crystal & symmetry & case & theory & remark & electronic density of states near the Fermi level (within about 0.2 eV) [states/eV per atom] & mean magnitude of the group velocity on the Fermi surface [10⁵ m/s] & ΔE vs. the undeformed cell [meV per atom] & average in-plane normal stress (+ tensile, − compressive) [GPa] \\
\hline
NaPb3 & P4/mmm & (110)-plane biaxial strain: -0.75% & DFT (LDA) & doubtful & 0.460 & 6.241 & -0.153 & -0.184 \\